Simulation summary

Crystal	Space group	Case	Theory	AMSET Seebeck coefficient at room temperature and an electron concentration of 10¹⁸ cm⁻³ [uV/K]	AMSET-calculated power factor (PF) at room temperature, maximised over electron concentration [μW/(cm K²)]	AMSET power factor at room temperature and optimal electron doping along the most favourable axis [μW/(cm K²)]	AMSET peak σS² along the most favourable axis divided by σS² along the least favourable axis at equal n-type doping and 300 K	Maximum figure of merit zT under electron doping at room temperature using an assumed lattice thermal conductivity
HgCd$_{2}$S$_{3}$	No. 9	temperature: 300, bands: hse06, carriers: electrons, doping: 18	AMSET without the carriers' screening of phonons (r²SCAN's bands fitted to HSE06's, without spin-orbit coupling)	-229	2.0	2.0	1.0	0.06